Calculated properties

| crystal | space group | system | functional | remark | result |
|---|---|---|---|---|---|
| InB<sub>3</sub>P<sub>3</sub>As | Cm | +0.5% (001) biaxial strain | DFT-r2SCAN | - | longest center-to-vertex distance in the In coordination polyhedron 2.443 Å; strain along the (001) plane normal -0.387 % |
| Au-Cu-In compound AuCu<sub>2</sub>In<sub>2</sub> | I4mm | - | PET-OMat-S (machine-learned potential) | - | softest optical mode frequency at q = 0 (negative if unstable) 30.92 1/cm |
| AgSc<sub>4</sub>AlSe<sub>8</sub> (silver scandium aluminum selenide) | P-42m | under uniaxial strain of +1.2% in the [100] direction | DD-r2SCANH | doubtful: the step to a band edge, which was taken from another method's bands, may not hold here | computed band gap 2.93 eV |
| ZrNiSi<sub>3</sub> (zirconium nickel silicide) | Cmmm | - | vdW-DF-cx | - | density of states N(E) averaged over approximately E<sub>F</sub> ± 0.2 eV 0.205 states/eV per atom |